{"compound": "KTlS (100) surface", "space_group": "P2_1/m", "system": "11.1 Å slab", "method": "DFT-HSE06", "calculated direct band gap [eV]": 2.362}
{"compound": "HfZr2N3", "space_group": "P-6m2", "system": "neutral Zr vacancy (site 2 of 3), 48-atom supercell, elemental reference states", "method": "DFT-PBEsol", "defect formation enthalpy ΔH_f [eV]": 4.66}
{"compound": "UPt (11-20) surface", "space_group": "R-3m", "system": "8.5 Å slab", "method": "DFT (LDA)", "remark": "doubtful", "vacuum work function [eV]": 3.96}
{"compound": "Nb2CN", "space_group": "P-6m2", "system": "(11-20) surface, 6.0 Å film", "method": "DFT-PBEsol", "vacuum work function [eV]": 3.99}